Simulation summary

Task: estimate the DFT (r2SCAN) result for Ce1 O16 Th7 (#225).
Answer: mass per unit volume 9.64 g/cm3, energy above the lowest-energy combination of other phases 4 meV per atom and crystal binding energy relative to isolated atoms 7.92 eV atom⁻¹